Formula	Case	Method	Remark	Result
the reaction AlH2(acac)* → AlH(acac)* + H* on Al/Ni-terminated NiAl(110)	acac: acetylacetonate	rev-vdW-DF2	this method missed its lab check	energy barrier for the surface reaction from the adsorbed initial state 0.03 eV; transition-state energy relative to the gas-phase reactant -1.90 eV
a-HfO2/a-InGaZnO4 stack	O atom (bonded to 3 Hf at 2.05 to 2.19 Å; 5.4 Å from the defect's centre; 4.1 Å into the amorphous HfO2 from the interface) at an O vacancy with added 2 F (charge 0; 0.8 Å into the amorphous HfO2 from the interface) in a stack	HSE06 ΔSCF	atoms' shifts narrowly missed their lab check; one small model of the interface; includes a wider rearrangement of the stack; atoms move off their sites	O 1s chemical shift relative to the same atom in the absence of the defect -0.20 eV
glassy InGaZnO4	O atom (bonded to 1 Ga and 2 Zn; to 1 Ga and 3 Zn without the defect; 1.98 Å from the defect) at interstitial H (charge -1; as a hydroxyl; nearest metals Ga at 2.5 Å, Ga at 2.5 Å, Zn at 2.6 Å, Zn at 3.0 Å and In at 3.3 Å)	r²SCAN	not checked against measurements; a learned potential made the glass; it may ionize in a larger cell; metals trap two of the electrons, and in HSE06 such forms are almost never as stable as charge +1; includes a lasting rearrangement of the glass; without the cell's charged background, about 0.2 eV higher per unit of positive charge; with the core hole its sign may differ	initial-state ΔBE(O 1s) vs. the O mean in the defect-free film -0.01 eV; initial-state oxygen 1s core-electron binding energy minus that of the same atom without the defect -0.72 eV
bare α-quartz SiO2(0001), closed by siloxane bridges	band of the Hf-Cl stretch of Cl bonded to Hf (one mode per cell) at the reacting site after the step HfCl4 → HfCl3* + Cl*, 1.4 nm² cell	rev-vdW-DF2	such values missed their lab check in r2SCAN+rVV10; the product may have lower forms	harmonic frequency 380 cm⁻¹